When the point defect Ir_Zr in monoclinic ZrO2 (P2_1/c) (N↑ − N↓ equivalent to 1 μB at q = 0 and 0 μB at q = -1) is calculated with r2SCAN (remark: such values missed their lab check), the free-to-bound emission linewidth at 0 K (electron capture in charge state 0) is 0.48 eV.
When the point defect W_i in monoclinic HfO2 (N↑ − N↓ equivalent to 1 μB at q = +3 and 0 μB at q = +2) is calculated with r2SCAN (remark: such values missed their lab check), the free-to-bound emission linewidth at 0 K (electron capture in charge state +3) is 0.45 eV.
We ran HISS on the Mg_Si–Ti_Si center in beta-Si3N4 (N↑ − N↓ equivalent to 0 μB at q = -2 and 1 μB at q = -3) (remark: the pair isn't bound at some charges; such values missed their lab check) and found that its emission FWHM at 0 K for hole capture in charge state -3 is 0.63 eV.
When the Ga_Si–Fe_i center in diamond cubic Si (N↑ − N↓ equivalent to 4 μB at q = +1 and 3 μB at q = 0) is calculated with HSE06 (remark: such values missed their lab check), the free-to-bound emission linewidth at 0 K (electron capture in charge state +1) is 0.10 eV.
We ran DD-r²SCAN on the point defect Fe_i in corundum (Al2O3) (N↑ − N↓ equivalent to 3 μB at q = +1 and 2 μB at q = 0) (remark: such values missed their lab check) and found that its emission FWHM at 0 K for hole capture in charge state 0 is 0.79 eV.
When the point defect Ni_Sn in tetragonal rutile SnO2 (N↑ − N↓ equivalent to 3 μB at q = -1 and 2 μB at q = -2) is calculated with DD-r²SCAN (remark: the spin is unsure; such values missed their lab check), the free-to-bound emission linewidth at 0 K (electron capture in charge state -1) is 0.54 eV and the emission FWHM at 0 K for hole capture in charge state -2 is 0.54 eV.
We ran r2SCAN on Sn on Ga's site next to a vacancy of O in β-Ga2O3 (C2/m) (on the Ga site with 4 O neighbours at a mean 1.84 Å and the O site with 3 Ga neighbours at a mean 1.91 Å, net spin 1 μB at charge +2 and 0 μB at charge +1, in a metastable form at charge +2) (remark: one charge is never the lowest (negative U); the pair isn't bound at some charges; such values missed their lab check) and found that its free-to-bound emission linewidth at 0 K (electron capture in charge state +2) is 0.47 eV.
When Ga on P's site in zinc-blende GaP (F-43m) (net spin 3 μB at charge +1 and 2 μB at charge 0) is calculated with DD-r²SCAN (remark: the spin is unsure; such values missed their lab check), the free-to-bound emission linewidth at 0 K (electron capture in charge state +1) is 0.20 eV.
When the point defect Fe_Hf in ordered Hf0.5Zr0.5O2 (Pc) (N↑ − N↓ equivalent to 5 μB at q = -1 and 4 μB at q = -2) is calculated with r2SCAN (remark: the host also self-traps holes; such values missed their lab check), the emission FWHM at 0 K for hole capture in charge state -2 is 0.51 eV.
We ran HSE06 on the B_Ga–Vac_N center in wurtzite GaN (N↑ − N↓ equivalent to 0 μB at q = +3 and 1 μB at q = +2) (remark: one charge is never the lowest (negative U); such values missed their lab check) and found that its free-to-bound emission linewidth at 0 K (electron capture in charge state +3) is 0.41 eV.
When vanadium (V, which isn't a vacancy) on B's site in BN (F-43m) (net spin 1 μB at charge +1 and 2 μB at charge 0) is calculated with HSE06 (remark: such values missed their lab check), the free-to-bound emission linewidth at 0 K (electron capture in charge state +1) is 0.61 eV and the emission FWHM at 0 K for hole capture in charge state 0 is 0.58 eV.